{"formula": "Pca2₁ ZrO2 with 6.25% Be on cation sites, compensated by vacancies on 3.12% of O sites", "case": "zero stress, one Zr30Be2O62 SQS supercell, coherent switching, oxygen moving across the cation planes, Pbcm pathway", "xc": "LDA", "remark": "not checked against measurements", "activation barrier for ferroelectric switching [meV per formula unit]": 127.2, "ΔE(reversed − initial), same dopant site occupancy [meV per formula unit]": 13.4, "P_s = ΔP/2 along the c axis [μC cm⁻²]": 68.5}
{"formula": "monoclinic ZrO2", "sg": "P21/c", "case": "Co on Zr's site, net spin 5 μB at charge 0 and 4 μB at charge -1", "xc": "HSE06", "remark": "from an extrapolated curve; such barriers missed their lab check, and real ones can be far lower", "classical e⁻ capture barrier (CCD curve crossing, q_initial = 0) [eV]": 2.20, "E_b (Marcus), electron capture, q = 0 [eV]": 2.15}